We ran RPBE on r²SCAN geometries on the Ag interstitial (Ag_i) in Nb2N in P-31m, trigonal (remark: not checked against measurements) and found that its solution energy (against bulk Ag) is 6.62 eV. When a substitutional Li impurity at the Cu site (Li_Cu) in CuAl2 in I4/mcm, tetragonal is calculated with r²SCAN (remark: not checked against measurements), the solution energy (against bulk Li and bulk Cu) is 0.70 eV. We ran PBEsol on r²SCAN geometries on an added V atom in a-SiO2 (q = 0, ensemble mean over amorphous models, lowest-energy site in each) (remark: not checked against measurements; a learned potential made the glass) and found that its solution energy (against bulk V) is 3.47 eV and its solution energy (against a free V atom) is -2.50 eV. When an added Zn atom in a-SiO2 (total charge +1, E_F halfway between the band edges, sample mean over cells with the metal at each cell's lowest-energy site) is calculated with r²SCAN+rVV10 on r²SCAN geometries (remark: not checked against measurements; a learned potential made the glass), the solution energy (against bulk Zn) is 2.03 eV and the solution energy (against a free Zn atom) is 0.34 eV. We ran PBEsol on rescaled r²SCAN geometries on interstitial S in Al3Sc in Pm-3m (most stable site, S next to 5 Al, host Al displaced off the lattice sites, S taken from H2S with release of H2) (remark: not checked against measurements) and found that its solution energy (without zero-point energy) is 2.21 eV and its solution energy (with zero-point energy from r2SCAN) is 2.11 eV. We ran optB86b-vdW on r²SCAN geometries on a substitutional Cu impurity at the C site (Cu_C) in Ti3SiC2 in P6_3/mmc, hexagonal (remark: not checked against measurements) and found that its solution energy (against bulk Cu and diamond) is 4.73 eV. We ran RPBE on rescaled r²SCAN geometries on the O interstitial (O_i) in Ti in P6_3/mmc, hexagonal (energetically preferred site, O with 6 neighboring Ti, referenced to O2 gas) (remark: the same calculation in r2SCAN missed its lab check on heats of solution) and found that its solution energy (without zero-point energy) is -5.09 eV and its solution energy (with zero-point energy from r2SCAN) is -5.05 eV. We ran PBEsol on r²SCAN geometries on Au on Al's site in RuAl in Pm-3m (remark: not checked against measurements) and found that its solution energy (against bulk Au and bulk Al) is 2.58 eV. We ran r²SCAN on r²SCAN+rVV10 geometries on one He atom in GeS2 with an amorphous structure (most stable site in a single supercell, center 3.29 Å from the nearest unperturbed host atom, shortest guest–host distance d(He–S) = 3.29 Å) (remark: not checked against measurements; a learned potential made the glass) and found that its solution energy (from the free gas, negative if bound) is 0.01 eV. When a substitutional Au impurity at the Ta site (Au_Ta) in TaC in Fm-3m, cubic (element-rich limits at μ_i = μ_i(pure element) or where a vacancy formation energy reaches zero, other compounds neglected) is calculated with PBEsol on r²SCAN geometries (remark: not checked against measurements), the solution energy (Ta-rich, Au from bulk Au) is 5.98 eV and the solution energy (C-rich, Au from bulk Au) is 5.55 eV. When an extra In atom in silicon-rich hydrogenated amorphous silicon nitride (SiN:H) with 13% H (charge 0, mean over cells' lowest sites) is calculated with HSE06 on r²SCAN geometries (remark: not checked against measurements; the glass is a bond-switching model; charge or spin leaves the guest in some cells), the solution energy (against a free In atom) is -0.38 eV. When a substitutional Co impurity at the N site (Co_N) in Ta2N in P-31m, trigonal (most stable of the symmetry-inequivalent sites, chemical-potential limits from the pure elements or the onset of spontaneous vacancies, other compounds neglected) is calculated with r²SCAN (remark: not checked against measurements), the solution energy (Ta-rich, Co from bulk Co) is 2.77 eV and the solution energy (N-rich, Co from bulk Co) is 5.85 eV. We ran RPBE on r²SCAN geometries on an added Ti atom in a-Ta36Si14N50 (relaxed from the largest voids, site-averaged) (remark: not checked against measurements; a learned potential made the glass; the glass settled further at some sites) and found that its solution energy (against bulk Ti) is -1.29 eV. When an added Cu atom in a-In2O3 (total charge +1, E_F halfway between the band edges, sample mean over cells with the metal at each cell's lowest-energy site) is calculated with DD-PBE0 on r²SCAN geometries (remark: not checked against measurements; a learned potential made the glass; charge or spin leaves the guest in some cells; an electronic state is unsure), the solution energy (against a free Cu atom) is -3.86 eV. We ran RPBE on r²SCAN geometries on a substitutional Cu impurity at the Si site (Cu_Si) in WSi2 in I4/mmm, tetragonal (element-rich limits at μ_i = μ_i(pure element) or where a vacancy formation energy reaches zero, other compounds neglected) (remark: not checked against measurements; may not be converged with the cell's size) and found that its solution energy (W-rich, Cu from bulk Cu) is 0.56 eV and its solution energy (Si-rich, Cu from bulk Cu) is 1.01 eV. When an extra Ni atom in amorphous CaMgSi2O6 (charge -1, Fermi level at mid-gap, mean over cells' lowest sites) is calculated with HSE06 on r²SCAN geometries (remark: not checked against measurements; a learned potential made the glass), the solution energy (against a free Ni atom) is 0.20 eV.